[DFT-r2SCAN] Mg4IrPt2 in R-3m: elastic constant (C11) = 182 GPa, elastic constant (C12) = 84.1 GPa, elastic constant (C13) = 65.9 GPa, elastic constant (C33) = 168 GPa, elastic constant (C44) = 33.2 GPa, elastic constant (C14) = -4.9 GPa
[r2SCAN+rVV10] C22H20F4I2N4O2 in P-1: elastic constant (C11) = 31.7 GPa, elastic constant (C12) = 15.1 GPa, elastic constant (C13) = 9.0 GPa, elastic constant (C22) = 16.5 GPa, elastic constant (C23) = 8.0 GPa, elastic constant (C33) = 19.6 GPa
[r2SCAN+rVV10] As2Rb2S6Zr in P-3: elastic constant (C15) = 2.8 GPa
[DFT-r2SCAN] MgNb2Se4 in C2/m: elastic constant (C11) = 124 GPa, elastic constant (C12) = 38.6 GPa, elastic constant (C13) = 40.8 GPa, elastic constant (C22) = 141 GPa, elastic constant (C23) = 49.1 GPa, elastic constant (C33) = 150 GPa